First-principles data

Zn4CuAu2 in R-3m, no. 166 by LDA → mean density of states in a window of roughly ±0.2 eV centred on EF 0.280 states/eV per atom
VCs3O2S2 in Imm2, no. 44 by r²SCAN (remark: doubtful: it relaxed to a cell whose proportions differ from the given one's by over 8%; without LO-TO splitting) → maximum zone-center phonon frequency (no LO-TO splitting) 883 cm-1
V2TiSb in P42/mmc, no. 131 by PBEsol → compression modulus 166 GPa
SrPb2Te3 in P-3m1 by LDA → computed Eg (direct) 1.113 eV